Calculated properties

| formula | symmetry | system | functional | remark | result |
|---|---|---|---|---|---|
| decomposition of chemisorbed or physisorbed SiCl2 to surface-bound SiCl and Cl on Co/Si-terminated CoSi2(110) | - | - | rev-vdW-DF2 | not checked against measurements | Δ_rE for separately adsorbed species -0.48 eV |
| 2H-WS2 (P63/mmc) with Mn on 4.17% of the W sites (7.7×10²⁰ cm⁻³) | - | bulk layered crystal, periodic array of neutral dopants, at the undoped r2SCAN+rVV10 lattice, site symmetry mm2 | r2SCAN+rVV10 | not checked against measurements; another form is close in energy, and other methods may prefer it | mean Δa/a_0 (free cell) -0.083 %; lattice strain Δc/c₀ at zero stress -0.193 %; relative change in lattice parameter perpendicular to c at zero stress -0.027 %; ratio of linear lattice strain to dopant concentration, ε/N -1.08 Å3; calculated bandgap shift caused solely by the dopants' lattice strain -0.010 eV |
| wurtzite gallium nitride | - | Mn dopant on a Ga site adjacent to an Al dopant on a Ga site, charge +1, spin 3/2, about C1 symmetry, nucleus: Ga with 4 N at 1.93 to 2.00 Å, 3.21 Å from the atom with the most spin | HSE06 | the isotropic part lacks core polarization | Fermi contact term for ⁶⁹Ga 22.4 MHz; ⁶⁹Ga anisotropic hyperfine parameter b (A∥ = a + 2b) 1.48 MHz |
| ruthenium monosilicide | Pm-3m | vacancy-mediated Sn diffusion, Si-site substitutional–vacancy pair, vacancy also on the Si site | r2SCAN | this method missed its lab check | activation energy of diffusion at a fixed vacancy concentration 2.38 eV |
| 4H-silicon carbide | - | Si monovacancy adjacent to a vanadium dopant on a Si site, 4H polytype, charge -1, spin 1, on the hexagonal site of Si and the quasi-cubic site of Si, about Cs symmetry, nucleus: V with 4 C at 1.77 to 2.01 Å, part of the defect, 3.1 Å from the atom with the most spin | PBEsol on HSE06 geometries | transition-metal guests' couplings missed their lab check; the orbital term is left out, and may be large | ⁵¹V isotropic HFCC -0.15 MHz; dipolar ⁵¹V hyperfine coupling T (A∥ = a_iso + 2T) 0.76 MHz |
| amorphous HfO2 surface with 6.7 nm⁻² OH, modified by OH→Br replacement at 1.7 nm⁻² | - | recoil ejection of HfBr from the surface, 16.45 eV recoil of HfBr as a whole along the outward surface normal, 5 Hf-O bonds to the surface, Hf 2.58 Å below the highest atom, 1.19 nm² cell, 0 K, single trajectory, departing fragment = kicked atoms plus any ligands still attached, minus any atoms that broke away | r2SCAN molecular dynamics | may be off, as the trajectory didn't conserve energy well; a learned potential made the glass | kinetic energy of the leaving fragment in the normal direction, t = 14.8 fs 14.70 eV; kinetic energy of the leaving fragment in the normal direction, t = 31.3 fs 11.28 eV; kinetic energy of the leaving fragment in the normal direction, t = 50.8 fs 7.48 eV; kinetic energy of the leaving fragment in the normal direction, t = 73.3 fs 5.08 eV; kinetic energy of the leaving fragment in the normal direction, t = 101.78 fs 3.61 eV; kinetic energy of the leaving fragment in the normal direction, t = 133.28 fs 2.76 eV |
| Li/Ta co-doped zinc-blende GaN (16.7% Li and 16.7% Ta, as fractions of cation sites) | - | fully relaxed Ga32Li8Ta8N48 supercell, one special quasi-random structure | r2SCAN+rVV10 | - | volume per cation 23.65 Å3 |
| bare Co(0001) surface | - | O atom (bonded to C, and to 3 Co of the surface) of intact adsorbed CF3COOH, 1.19 nm⁻² coverage | PBEsol ΔSCF on r2SCAN+rVV10 geometries | its lab check passed, but had no case like this | O 1s binding energy (referenced to the Fermi level, calibrated to one measured line) 531.32 eV |
| reaction Ti(N(CH3)2)3(Cp)* → Ti(N(CH3)2)3* + (Cp)* on Si-terminated C54-TiSi2(111) precovered with 13.2 H per nm² | - | slab area 1.82 × 10⁻¹⁴ cm² per cell | r2SCAN+rVV10//rev-vdW-DF2 | the same calculation in rev-vdW-DF2 missed its lab check on clean surfaces' barriers; the surface itself rearranges; counts from the reactant's rearranged layer; the top may be too high, as its layer is in a higher form than the reactant's; the search may have missed a lower arrangement of the layer; may include a further rebuilding of the surface | saddle-point energy with respect to the gaseous reactant 0.73 eV |
| hydroxylated α-Al2O3(0001), with 15.3 bridging OH per nm² | - | surface O atom (bonded to 2 Al, and to Al of the adsorbate; level with the adsorbate-free surface's top heavy atom; one of 2 alike) beside the adsorbed product of the step (O)2AlMe* + H2O → (O)2Al(OH)* + CH4 (earlier: AlMe3 monomer binds at O-H and loses Me as CH4, then the grafted group loses Me as CH4 to another O-H), coverage 0.73 per nm² | r2SCAN+rVV10 | the product may have lower forms | minimum O–Al bond length 1.79 Å; largest bonded O–Al distance 1.89 Å; length of the O-Al bond to the adsorbed species 1.72 Å |
| vanadium nitride | Fm-3m | tensile loading in the [111] direction, uniaxial stress state | RPBE | in r2SCAN the structure is unstable, or nearly so, even before it's strained | Cauchy stress at 30% tensile strain 77.6 GPa; Cauchy stress at 32.5% tensile strain 82.6 GPa; Cauchy stress at 35% tensile strain 87.3 GPa; Cauchy stress at 37.5% tensile strain 91.4 GPa; Cauchy stress at 40% tensile strain 94.9 GPa; Cauchy stress at 42.5% tensile strain 97.3 GPa |
| non-crystalline In-Ga oxide of metal composition In:Ga = 1:5 | - | O atom (bonded to 1 In and 2 Ga; 3.65 Å from the defect) at an O vacancy (charge +2; the missing O was bonded to 3 Ga; nearest metals Ga at 1.9 Å, Ga at 2.2 Å, Ga at 2.8 Å, Ga at 3.0 Å and Ga at 3.3 Å) | r2SCAN | such values missed their lab check; a learned potential made the glass; includes a lasting rearrangement of the glass | electric quadrupole coupling constant C_Q of the O-17 nucleus 5.23 MHz; asymmetry parameter of the nuclear quadrupole interaction 0.15 |
| vacant oxygen site near the boundary between (001)-oriented SnO and its amorphous Al2O3 overlayer | - | 1.7 Å into the amorphous Al2O3 from interface 1, total charge 0, reaction: the O vacancy + H2 → 2 H on its cations | RPBE + transition-state theory with a kT/h prefactor | one path at one site in one model; not checked against measurements | common logarithm of the forward rate coefficient in s⁻¹, with zero-point correction, at 125 °C 4.2; common logarithm of the forward rate coefficient in s⁻¹, with zero-point correction, at 400 °C 8.0; base-10 logarithm of the reverse rate constant (s⁻¹) including zero-point energy at 125 °C -2.9; base-10 logarithm of the reverse rate constant (s⁻¹) including zero-point energy at 400 °C 3.8 |
| bilayer of boron phosphide on MoSSe (Se-Mo-S from the bottom) midway between AbA Bc and AbA Ca stacking | - | sites labeled bottom to top, uppercase for anions and lowercase for cations, strained to the same lattice parameter | rev-vdW-DF2 | not checked against measurements | potential step (top vacuum minus bottom vacuum) -515.1 mV |
| amorphous In-Zn oxide (In:Zn = 1:5) | - | Zn atom (bonded to 4 O; 3.94 Å from the defect) at an O vacancy holding two H (charge 0; as two H on metals; the missing O was bonded to 4 Zn; nearest metals Zn at 1.7 Å, Zn at 2.0 Å, Zn at 2.1 Å, Zn at 2.6 Å and In at 3.1 Å) | LAK on r2SCAN geometries | such values missed their lab check; a learned potential made the glass | ⁶⁷Zn quadrupole coupling constant (C_Q) -16.5 MHz |
| surface step Co(CO)3(NO)(ads) → Co(CO)3(ads) + NO(ads) on Co/Si-terminated CoSi(100) with a preadsorbed H coverage of 12.8 nm⁻² | - | slab area 1.17 × 10⁻¹⁴ cm² per cell | optB88-vdW//rev-vdW-DF2 | the same calculation in rev-vdW-DF2 missed its lab check on clean surfaces' barriers; the layer rearranges into a higher form than its reference, and a lower one may exist; an adsorbed state may be short-lived; it may split as it lands; only an estimate, as no saddle converged; further bonds break past the saddle | activation energy from the adsorbed reactant 0.74 eV |